| Compound | Space group | Case | Theory | Volume [Å³ per atom] |
|---|---|---|---|---|
| Mg3 S1 Se2 | #71 | - | r2SCAN | 19.5 |
| In2 Li1 Sb1 Te2 | #119 | - | PBEsol+D3(BJ) | 31.4 |
| barium calcium tantalate (Ba$_3$CaTa$_2$O$_9$) | #164 | - | BEEF-vdW | 15.2 |
| ordered Hf$_{0.5}$Zr$_{0.25}$Ti$_{0.25}$N | #156 | - | vdW-DF3-opt2 | 11.1 |
| Hf3 Te1 | #223 | - | SCAN+rVV10 | 20.6 |
| MoTa2W3 | Cmm2 | - | optPBE-vdW | 16.8 |
| ordered W$_{0.5}$Mo$_{0.5}$Si$_{0.5}$Ge$_{1.5}$ | #8 | uniaxial strain ∥ [100]: +1% | MACE-MPA-0 (machine-learned potential) | 15.1 |
| ordered Hf$_{0.5}$Ti$_{0.5}$O$_2$ | #109 | uniaxial strain ∥ [001]: +1.2% | r2SCAN | 11.5 |
| Si1 Sr1 Zn1 | #194 | - | HSE12s | 24.2 |
| Ge2 Si2 W1 Zr1 | #99 | - | PET-OMAD-S (machine-learned potential) | 15.5 |
| Hf3 O8 Si1 | #121 | - | PBEsol | 10.5 |
| Al1 Cu4 Rh1 | #123 | - | r²SCAN+SOC | 12.2 |